DFT results

HfPtTe4 [P1] was studied in r2SCAN+D3(BJ), where its calculated density equals 8.432 g/cm^3, its mean nearest-neighbour distance equals 2.725 Å, its lattice constant a equals 7.634 Å, its cell length b equals 7.776 Å, its cell length c equals 12.42 Å and its mean Te-site bond distance (CN = 3) equals 2.797 Å.
SiSn [P-3m1] (+2% uniaxial strain along [11-20]) was studied in HSE06 (remark: doubtful), where its theoretical bandgap equals 0.68 eV.
Fe3Pd5 [P4/mmm] (-2.4% uniaxial strain along [100]) was studied in MS0, where its theoretical bandgap equals 0.00 eV.
Within WC, AuRhGeS4 [Imma] is found to have an electron effective mass m* of 0.33 mₑ.